Task: estimate the DD-RSH-CAM result for NaHgBiF6 in P3.
Answer: calculated smallest direct gap 7.555 eV

Q: What does TASK give for AsSeCl in C2/m?
A: The calculated smallest direct gap is 1.849 eV.